First-principles data

PBEsol run on RuCo2Ni in No. 123, neutral vacancy on the Co sublattice, 32-atom cell finished: average DOS within approximately ±0.4 eV of the Fermi level = 1.465 states/eV per atom, degree of spin polarisation around EF = -3.59 %, total spin moment per cell = 27.02 μB, largest single-site spin moment (m_max) = 1.365 μB